DFT results

[ωB97M-V//ωB97X-D3(BJ)] N atom loss from gas-phase HC3N⁻ to give CHCC⁻, parent molecule: cyanoacetylene (remark: not checked against measurements; a ground state's spin is unsure): D(0 K) = 6.62 eV
[rev-vdW-DF2//r2SCAN+rVV10] amorphous SiO2 with 4.1 OH/nm², reaction O-H* + Hf(OtBu)4 → O-Hf(OtBu)3* + tBuOH (Hf(OtBu)4 = tetrakis(tert-butoxo)hafnium) at a full inhibitor layer of acetic acid (bound by AcOH + OH* → C2H3O2* + H2O; 3.4 per nm²), less one molecule per cell,, supercell area of 1.45 nm² (remark: not checked against measurements; one patch of a glass that a learned potential made; the slab has a lower form): ΔE, separated reactants → adsorbed products = -1.08 eV
[RPBE//rev-vdW-DF2] CH3CHCH* → CH3CCH* + H* on the Al-terminated Al3Ta(110) surface: E_TS − E_IS, with the adsorbed reactant as initial state = 1.46 eV
[HSE] Pb2ZrTiO6 (R3m), Mo on Ti's site (remark: less sure for a partly filled d or f shell; a charge may not be stable; the host's gap is unsure): transition level ε(+1/0) measured from the VBM = 2.51 eV, transition level ε(+1/0) measured down from the CBM = 1.42 eV, transition level ε(0/−1) measured from the VBM = 2.67 eV, transition level ε(0/−1) measured down from the CBM = 1.26 eV
[r2SCAN+rVV10] atomic H adsorbed on Cu(100), with half a layer of Cl in fourfold hollows (c(2×2)), coverage of 0.99 nm⁻²: surface distortion energy = 0.06 eV, interaction energy of the deformed adsorbate and surface = -2.39 eV, nonlocal correlation contribution to the adsorption energy (dispersion) = -0.04 eV, change in zero-point vibrational energy on adsorption = 0.17 eV, ω_max of the adsorbate (harmonic) = 954 1/cm
[GGA-PBEsol] L12 NbRu3 (Pm-3m) (remark: not checked against measurements): resistivity–mean free path product, constant-λ approximation = 4.78 ×10⁻¹⁶ Ω m²
[r2SCAN+rVV10//rev-vdW-DF2] the reaction CH3CNC* + O* → CH2CNC* + OH* on Rh(111) (remark: the same calculation in rev-vdW-DF2 missed its lab check; the slab's lower magnetic state isn't used): ΔE‡ from the separately adsorbed reactants = 1.09 eV
[scalar-relativistic r2SCAN] two-atom system of uncharged Cr and Br in free space, positive sign corresponds to δ+ on Br, lowest electronic state obtained: μ(R = 0.25 Å) = -0.25 D, μ(R = 0.3 Å) = 0.25 D, μ(R = 0.35 Å) = 2.14 D, μ(R = 0.4 Å) = 1.68 D, μ(R = 0.45 Å) = 1.67 D, μ(R = 0.5 Å) = 2.69 D